HISS run on C (Fd-3m), Ge on C's site next to a vacancy of C, net spin 1 μB at charge +1 and 2 μB at charge 0 (remark: such barriers missed their lab check, and real ones can be far lower) finished: ΔEb for h⁺ capture (Marcus), initial charge state 0 = 0.31 eV